{"compound": "bare RuAl(110) surface", "system": "Ru atom (in C8H10O2Ru; bonded to 6 C, and to 2 Al of the surface) of reacted tricarbonyl(2,3-dimethylbutadiene)ruthenium (split into C8H10O2Ru (on Al and Ru) and CO (on Ru)), coverage 1.00 per nm²", "method": "r²SCAN ΔSCF on r²SCAN+rVV10 geometries", "remark": "not checked against measurements; other products may be lower; less sure for a transition metal in a compound", "core-level Ru 3d5/2 binding-energy shift (relative to Ru bonded to 7 C in gaseous Ru(dmbd)(CO)3, after adding the adsorbate-free surface's work function) [eV]": -2.88, "initial-state part of the Ru 3d5/2 shift (relative to Ru bonded to 7 C in gaseous Ru(dmbd)(CO)3, after adding the adsorbate-free surface's work function) [eV]": -0.40, "final-state (screening) part of the Ru 3d5/2 shift (relative to Ru bonded to 7 C in gaseous Ru(dmbd)(CO)3, after adding the adsorbate-free surface's work function) [eV]": -2.48}